Simulation summary

NaSn2 in #191 / r2SCAN, for the best-conducting or the mean polarisation (remark: above a zero of ε1 at 0.78 eV that is too damped to count) / ħω_p of the lowest plasmon (most conductive polarisation or polarisation average) 4.46 eV